Calculations on Sn on Bi's site in Bi2SiO5 (Cmc21) (in the growth that favours it most) with r2SCAN with HSE06 band edges (remark: further charges may be stable) yield a formation energy with Fermi level in mid gap of 1.81 eV.
Calculations on a S vacancy (Vac_S) in RbCu2VS4 (Ama2) (site 4b at 0.25 0.3 0.51) with r2SCAN with HSE06 band edges (remark: further charges may be stable) yield an emission width at 300 K (hole capture at charge 0) of 0.35 eV.
With r2SCAN+rVV10, we obtain for C8H5CuN7O2 (P-1) an energy above hull of 350 meV/atom, a cohesive energy of 5.06 eV/atom and a density of 1.97 g/cm³.
Calculations on MoCo2B4(0 1 1) surface (Immm) (terminated by a half-occupied layer of Mo, with Co beneath) with r2SCAN yield a surface energy of 3.4 J/m².
With r2SCAN with HSE06 band edges, we obtain for C incorporated on the O sublattice (CO) in LiTaO2 (P6_3/mmc) (in the growth that favours it most) a formation energy with Fermi level in mid gap of 2.22 eV.
Calculations on a defect pair of Be incorporated on the Ga sublattice and P incorporated on the N sublattice (BeGa–PN) in wurtzite GaN with HSE06 (remark: Be_Ga–P_N(+5) can rearrange into a lower defect; Be_Ga–P_N(+5) has rearranged away from the named sites; Be_Ga–P_N(+5) may not be converged; Be_Ga–P_N can rearrange into a lower defect) yield a binding energy (positive if they attract) (Be_Ga(0) + P_N(+1) + 4 h⁺ → Be_Ga–P_N(+5)) of 3.32 eV.
Calculations on a random alloy of YMg0.5Zn0.5 (Pm-3m) with r2SCAN yield a formation energy of -0.2 eV per atom.
With r2SCAN, we obtain for K4Ti3S14(1 1 -1) surface (C2/c) (K-terminated, with S beneath) a tensile surface stress averaged over directions of 0.1 N/m.
Calculations on O vacancy in MgZn4O5 (P3m1) (site 1b at 1/3 2/3 0.82) with r2SCAN with HSE06 band edges (remark: further charges may be stable) yield a zero phonon line (electron capture at charge +1) of 1.41 eV, a relaxation energy (electron capture at charge +1) of 1.01 eV, a mean phonon energy (electron capture at charge +1) of 35 meV, a lower bound on the Huang Rhys factor (electron capture at charge +1) of 28.5 and a classical barrier to nonradiative capture (electron capture at charge +1) of 0.04 eV.
With HSE06, we obtain for the (10-1) surface of Na3YBr6 (P21/c) (ending in Br over Br, from the bulk band edges) an ionization potential of 8.1 eV.
Calculations on O vacancy in CaAl2O4 (P21/m) (site 2e at 0.64 0.25 0.07) with r2SCAN with HSE06 band edges (remark: further charges may be stable) yield a unpaired electrons (charge +2) of 0.00, a unpaired electrons (charge +1) of 1 and a unpaired electrons (charge 0) of 0.00.
With r2SCAN+rVV10, we obtain for SrBiS2F(0 0 1) surface (P4/nmm) (S-terminated, with Bi beneath) a surface energy of 0.3 J/m².